compound & space group & case & functional & remark & top zone-centre optical mode [cm^-1] \\
\hline
GaB$_{2}$N$_{3}$ & P3m1 & - & MACE-MPA-0 (machine-learned potential) & without LO-TO splitting & 1112 \\
BiS2 & C2/c & - & DFT (r2SCAN) & without LO-TO splitting & 460 \\
Ga$_{5}$P$_{4}$Sb & I$\bar{4}$m2 & cell parameters taken from Ga$_{5}$As$_{4}$Sb & DFT (r2SCAN) & without LO-TO splitting & 339 \\
CaLa$_{2}$Se$_{3}$ & P$\bar{3}$m1 & - & PET-OMat-S (machine-learned potential) & without LO-TO splitting & 185 \\
CsInBr2 & R-3m & +1.5% biaxial strain in the (0001) plane & DFT (PBEsol) & without LO-TO splitting & 86 \\
BaMgAl & I4/mmm & -2% uniaxial strain parallel to [110] & DFT (PBEsol) & without LO-TO splitting & 296 \\
Pb$_{2}$CuO$_{2}$F$_{2}$ & I4/mmm & - & DFT (r2SCAN) & without LO-TO splitting & 601 \\
Mg$_{2}$CaI$_{6}$ & C2/m & - & r2SCAN+D3(BJ) & without LO-TO splitting & 245 \\
CaZnGa2Al & I-4m2 & +3% biaxial strain in the (001) plane & HISS & without LO-TO splitting & 267 \\
NaCaTeI & R3m & - & DFT (PBEsol) & without LO-TO splitting & 201 \\
WPt$_{5}$ & P$\bar{6}$2m & - & DFT (r2SCAN) & without LO-TO splitting & 183 \\
PdAs$_{2}$ & C2/c & - & PET-OMAD-S (machine-learned potential) & without LO-TO splitting & 269 \\
ScPOTeSe$_{2}$ & P1 & cell parameters taken from AlPOTeSe$_{2}$ & DFT (r2SCAN) & without LO-TO splitting & 920 \\
KSrSb & P63/mmc & - & DFT (r2SCAN) & without LO-TO splitting & 143 \\
ZrIrSb & F-43m & - & DFT (PBEsol) & without LO-TO splitting & 203 \\
AgCuF6 & R-3 & +1.2% biaxial strain in the (11-20) plane & SevenNet-0 (machine-learned potential) & without LO-TO splitting & 403 \\